First-principles data

| Formula | Space group | Case | Functional | Result |
|---|---|---|---|---|
| ordered CaHg0.5Zn0.5S2 | I-42m, no. 121 | - | r2SCAN meta-GGA | lattice thermal conductivity in its best direction at 300 K by the Boltzmann equation in r2SCAN 2.01 W/(m K) |
| Tl2CdSnTe4 | I-42m, no. 121 | - | AMSET without the carriers' screening of phonons (r²SCAN's bands fitted to HSE06's, with spin-orbit coupling) | mobility of electrons at 900 K by AMSET 17 cm²/(V s); peak power factor with electrons at 900 K by AMSET 13.8 μW/(cm K²); Seebeck coefficient with 10¹⁹ electrons per cm³ at 900 K by AMSET -414 μV/K; peak figure of merit with electrons at 900 K for an assumed lattice 0.85; mobility of electrons at 900 K by AMSET along the second-best axis 16 cm²/(V s); rate at which polar phonons scatter electrons in the pure crystal at 900 K 263.9 per ps |
| MgPd3Sn | C2/c, no. 15 | - | r2SCAN meta-GGA | volume 16.3 Å³/atom |
| Hf2(PO4)2(SO4) | Pc, no. 7 | - | G0W0@r²SCAN | computed least direct gap by G0W0, before the exciton 8.56 eV |
| Mg2ZnS3 | Cc, no. 9 | - | r²SCAN with independent particles and HSE06's gap, at 589 nm | birefringence at 589 nm, if that lies below the direct gap 0.006; refractive index at 589 nm, if that lies below the direct gap 2.13 |
| AgZn5 | P-62m, no. 189 | wavelength: 1064, thickness: 10 | PBEsol, from the optical spectrum | plasma energy of the free electrons 6.79 eV |
| NaNiCo3O8 | C2/m, no. 12 | - | r²SCAN+U | volume 11.7 Å³/atom |
| Y2IrO6 | P2_1/c, no. 14 | - | HSE06 hybrid DFT | computed least direct gap 1.85 eV; computed band gap with spin-orbit coupling 1.74 eV |